At the r2SCAN+U level, Ca2TaVO6 (P-1) shows an electron band mass of 17.00 m₀.

According to r2SCAN+U, Li2Ni(PO4)F (#62) has an electron effective mass m_e* along the b direction of 6.6 m₀.

According to r2SCAN, Au12In3Ga (#123) has an optical reflectivity R at 450 nm of 58 %, an optical reflectivity R at 550 nm of 71 %, an optical reflectivity R at 633 nm of 75 % and an optical reflectivity R at 650 nm of 75 %.

At the r2SCAN+rVV10 level, InF4 (C2/m) shows a hole effective mass along the a axis of 30 m₀.

At the r2SCAN+U level, Cu3CdFe4O12 (#204) shows a formation enthalpy of -1.21 eV atom⁻¹.

According to HSE06, Zn2TiO4 (Imma) has a computed VBM–CBM gap of 3.16 eV. In experiments on Zn2TiO4 (cubic inverse spinel, Fd-3m), the optical gap is 3.56 eV (direct Tauc plot, phase assigned within multiphase powder, diffuse reflectance Tauc plot).

According to r2SCAN, SrCa2MgAg4 (#166) has a shear modulus of elasticity of 9.0 GPa, a Young's modulus E of 24.7 GPa, a Poisson's ratio of 0.37, a density ρ of 5.19 g/cm^3, a bulk modulus of 27.1 GPa and a universal anisotropy of 0.68.

According to r2SCAN, CoRhIr2 (#119) (remark: metallic, and in good metals electrons carry most of the heat) has a Pugh ratio (K/G) of 1.78, a speed of longitudinal sound waves of 5.54 km/s, a shear-wave speed c_s of 3.14 km/s, an average sound velocity of 3.49 km/s, a Debye temperature (Θ_D) of 438 K and a minimum lattice thermal conductivity κ_min of 1.2 W/(m·K).

At the r2SCAN+rVV10 level, C6H6N4NiS2 (#19) shows an energy above the ground-state hull of 266 meV atom⁻¹, an atomization energy per atom of 4.74 eV atom⁻¹ and a density ρ of 1.83 g/cm^3.

At the r2SCAN level, Sc2MnZnC (P4/mmm) shows a d_NN(Mn–C) of 1.95 Å, a d_NN(Sc–C) of 2.26 Å and a d_NN(Sc–Zn) of 2.98 Å.

According to r2SCAN+U, LaYCo2O6 (Pmc21) has a Pugh ratio (K/G) of 1.89, a speed of longitudinal sound waves of 7.13 km/s, a shear-wave speed c_s of 3.97 km/s, an average sound velocity of 4.42 km/s, a Debye temperature (Θ_D) of 597 K and a minimum lattice thermal conductivity κ_min of 1.7 W/(m·K).

According to HSE06, C9H10CeNO12 (#2) has a computed VBM–CBM gap of 2.51 eV.